hybrid DFT (HSE06) run on GaInZnO4 (space group R3m, rhombohedral), Sn-for-Ga substitution (remark: further charges may be stable) finished: (1+/0) charge transition level above the VBM = 3.00 eV, donor ionization energy (1+/0) = 0.03 eV
DFT (r2SCAN) run on TaSiAs (space group P4/nmm, tetragonal), (1 0 0) facet, terminated by half a layer of TaSiAs over TaSiAs finished: scalar surface stress ½ Tr f (positive if tensile) = 1.6 N/m
hybrid DFT (HSE06) run on AgAlSeS (space group Cc), (11-1) surface, ending in S over Al, from the bulk band edges finished: ionization potential = 6.67 eV
r²SCAN+rVV10 with HSE06 band edges run on ordered Mg0.5Zn0.5Se (space group P-4m2, tetragonal), Se-on-Zn antisite defect finished: (1-/2-) charge transition level above the VBM = 1.91 eV, (1-/2-) charge transition level below the CBM = 1.03 eV
DFT (r2SCAN) run on Nb0.75V0.25Al3 (space group I4/mmm), random alloy finished: enthalpy of mixing = 6.1 meV atom⁻¹, ΔH_mix/[x(1 − x)] = 0.129 eV per shared site, calculated density = 4.39 g/cm³, excess volume over the linear Vegard interpolation between end members = 0.2 %
hybrid DFT (HSE06) run on zinc-blende CdTe (space group F-43m), As on Te's site next to P on Te's site (remark: a lower state of As_Te–P_Te(+1) may be missing) finished: total magnetic moment in charge state +1 = 1 μB
DFT (r2SCAN) run on Fe0.25Mn0.75Pd (space group P4/mmm), random alloy finished: volume = 14.5 Å^3/atom
DFT (r2SCAN) run on MgNiAl4 (space group Pmma), neutral Al vacancy, site 2f at 0.25 0.5 0.06, Al-rich finished: E_form = 0.99 eV
r²SCAN+rVV10 with HSE06 band edges run on GaAlSb2 (space group I-42d), interstitial H finished: (1+/1-) charge transition level above the VBM = 0.38 eV, (1+/1-) charge transition level below the CBM = 1.03 eV
r²SCAN+rVV10 with HSE06 band edges run on SnTiO3 (space group P21/m, monoclinic), In-for-Sn substitution finished: emission bandwidth at 300 K for electron capture by a center of charge 0 = 0.55 eV
r²SCAN+rVV10 run on ordered W0.5Mo0.5Se2 (space group P-6m2, hexagonal), (0001) facet, terminated by Se over Mo, from the bulk band edges finished: ionization potential = 5.08 eV
r²SCAN with HSE06 band edges run on Ba2CaB2O6 (space group C2/m, monoclinic), O vacancy defect, 8j site at (0.02, 0.28, 0.27) finished: no-phonon line energy for electron trapping by the defect in charge state +2 = 3.12 eV, Franck-Condon shift dFC for capture of an electron by a center of charge +2 = 1.76 eV, PL peak position for radiative electron capture by the +2 charge state = 1.36 eV, emission bandwidth at 300 K for electron capture by a center of charge +2 = 0.80 eV
r²SCAN+rVV10 run on Al2Eu3As4 (space group C2/c, monoclinic), (1 1 0) facet, terminated by AlAs over Eu finished: local moment on the europium atoms nearest the surface = 6.86 μB
hybrid DFT (HSE06) run on V4MnSe8 (space group F-43m, cubic), (1 0 0) facet, terminated by 2 Se over 2 Se and 2 V, from the bulk band edges finished: E_vac − E_CBM = 4.88 eV
r²SCAN with HSE06 band edges run on GaLaOS2 (space group Pbcm, orthorhombic), La vacancy defect (remark: further charges may be stable) finished: (3+/1+) charge transition level above the VBM = 0.52 eV, (3+/1+) charge transition level below the CBM = 2.52 eV, (1+/1-) charge transition level above the VBM = 0.77 eV, (1+/1-) charge transition level below the CBM = 2.27 eV, (1-/3-) charge transition level above the VBM = 1.10 eV, (1-/3-) charge transition level below the CBM = 1.93 eV
DFT (r2SCAN) run on RuMgLa2O6 (space group R-3, rhombohedral), (0001) facet, terminated by half a layer of Mg over LaO3 finished: local moment on the ruthenium atoms nearest the surface = 1.03 μB
r²SCAN+rVV10 run on IrBa6O2 (space group C2/c, monoclinic), (1 0 0) facet, terminated by 2 Ba over Ba finished: surface energy per unit area = 0.23 J m⁻²
r²SCAN with HSE06 band edges run on roterbärite (PdCuBiSe3), F-for-Se substitution, Wyckoff 4a (0.23, 0.13, 0.91), at the chemical potential limit that most favors the defect finished: E_form (EF at midgap) = 1.30 eV
r²SCAN with HSE06 band edges run on Ti2Ba3O7 (space group Fmm2, orthorhombic), N-for-O substitution, reduced coordinates (0.24, 0.09, 0.27), position 16e finished: emission bandwidth at 300 K for electron capture by a center of charge 0 = 0.65 eV
r²SCAN with HSE06 band edges run on Ga2Sr3P4 (space group C2/c, monoclinic), Ga interstitial, optimal growth conditions for forming the defect (remark: further charges may be stable) finished: formation energy E_f of the defect with charge +3 for a Fermi level at the top of the valence band = 0.07 eV, formation energy E_f of the defect with charge +2 for a Fermi level at the top of the valence band = 0.60 eV, formation energy E_f of the defect with charge +1 for a Fermi level at the top of the valence band = 1.12 eV, formation energy E_f of the defect with charge 0 for a Fermi level at the top of the valence band = 2.67 eV
hybrid DFT (HSE06) run on pyrite-type MgO2, (1 1 0) facet, terminated by O over Mg2O2, from the bulk band edges finished: E_vac − E_CBM = 0.90 eV
DFT (r2SCAN) run on 4H-SiC, vacancy-O pair (Vac_{Si}–O_{i}) (remark: v_Si–O_i can rearrange into a lower defect; v_Si can rearrange into a lower defect) finished: Eb (isolated defects minus complex) for Vac_{Si}^{×} + O_{i}^{•} → (Vac_{Si}–O_{i})^{•} = 3.37 eV, Eb (isolated defects minus complex) for Vac_{Si}′ + O_{i}^{×} → (Vac_{Si}–O_{i})′ = 2.41 eV
hybrid DFT (HSE06) run on MgCu2SiSe4 (space group Pmn21, orthorhombic), N-for-Se substitution, 2a site at (0, 0.7, 0.34) (remark: further charges may be stable) finished: acceptor ionization energy (0/1-) = 0.35 eV, (0/1-) charge transition level below the CBM = 1.82 eV
DFT (r2SCAN) run on Y3AlO6 (space group Cmc21), (110) surface, ending in O over Y, O and Al finished: O surface-atom displacement along the outward normal, referenced to the slab center = -0.21 angstrom
DFT (r2SCAN) run on 413 MAX phase Ti4AlN3, (10-10) facet, terminated by AlTi2N2 over Ti4N2 finished: scalar surface stress ½ Tr f (positive if tensile) = 0.4 N/m
r²SCAN with HSE06 band edges run on BaAs2O6 (space group C2/c, monoclinic), As vacancy defect, reduced coordinates (0, 0.69, 0.25), position 4e finished: zero-phonon line for hole capture in charge state -1 = 2.60 eV, structural relaxation energy after a defect of charge -1 captures a hole = 1.28 eV, average phonon energy for hole capture in charge state -1 = 57 meV, classical activation energy for non-radiative capture of a hole by the defect with charge -1 = 0.34 eV, free-to-bound emission peak (radiative hole capture, initial q = -1) = 1.32 eV, emission linewidth at 300 K for hole capture by the -1 charge state = 0.71 eV
r²SCAN+rVV10 run on Zr0.762Ti0.238Te2 (space group P-3m1), random alloy finished: enthalpy of mixing = 9.5 meV atom⁻¹, ΔH_mix/[x(1 − x)] = 0.157 eV per shared site, calculated density = 6.19 g/cm³, excess volume over the linear Vegard interpolation between end members = 0.0 %
DFT (r2SCAN) run on TaNb11 (space group Immm), (011) surface, ending in half a plane of Nb over Nb, Nb, Nb, Nb, Nb and Ta finished: scalar surface stress ½ Tr f (positive if tensile) = 1.6 N/m
DFT (r2SCAN) run on β-Ga2O3 (space group C2/m, monoclinic), Be-Be pair (Be_{Ga}–Be_{Ga}) (remark: the host may rearrange around Be_Ga–Be_Ga(+2)) finished: Eb (isolated defects minus complex) for Be_{Ga}^{•} + Be_{Ga}^{•} → (Be_{Ga}–Be_{Ga})^{••} = -0.01 eV
r²SCAN+rVV10 with HSE06 band edges run on MgHgSe2 (space group P3m1), Se on Hg's site, in the growth that favours it most (remark: further charges may be stable) finished: E_form (EF at midgap) = 1.55 eV
r²SCAN+rVV10 with HSE06 band edges run on RhSF (space group P3m1), Ni on Rh's site (remark: further charges may be stable) finished: zero-phonon line for hole capture in charge state -1 = 1.24 eV, structural relaxation energy after a defect of charge -1 captures a hole = 0.27 eV, average phonon energy for hole capture in charge state -1 = 28 meV, Huang–Rhys factor (lower bound) for hole capture in the -1 charge state = 9.5, classical activation energy for non-radiative capture of a hole by the defect with charge -1 = 0.87 eV, free-to-bound emission peak (radiative hole capture, initial q = -1) = 0.97 eV
DFT (r2SCAN) run on alpha-Al2O3 (space group R-3c, rhombohedral), Ga-O pair (Ga_{Al}–O_{i}) finished: Eb (isolated defects minus complex) for Ga_{Al}^{×} + O_{i}^{•} → (Ga_{Al}–O_{i})^{•} = 0.13 eV, Eb (isolated defects minus complex) for Ga_{Al}^{×} + O_{i}^{×} → (Ga_{Al}–O_{i})^{×} = 0.03 eV, Eb (isolated defects minus complex) for Ga_{Al}^{×} + O_{i}′′ → (Ga_{Al}–O_{i})′′ = 0.23 eV